Calculated properties

r2SCAN, an upper bound run on ZnTiO3 (C2/m) finished: polar well depth = 0.0 meV per atom, polarization switching barrier = 0.0 meV per atom